Within r²SCAN, the 121Sb Mössbauer effect in La$_3$Sb$_5$O$_{12}$ (I-43m) is found to have an average isomer shift relative to InSb of -2.92 mm/s. The 121Sb Mössbauer effect in AgSb$_3$S$_6$ (P2$_1$/m) was studied in r²SCAN, where its average isomer shift relative to InSb equals -4.22 mm/s.